First-principles data

formula	space group	case	method	maximum long-time d-shell magnetic moment in the paramagnetic phase [Bohr magnetons]	maximum instantaneous local moment of a d shell [Bohr magnetons]
CoB	I41/amd	Mn substituting for Co, 1 in 16	PBEsol+DMFT	1.356	2.215
hexagonal Ti₄AlN₃	P6₃/mmc	-	PBEsol+DMFT	0.085	1.537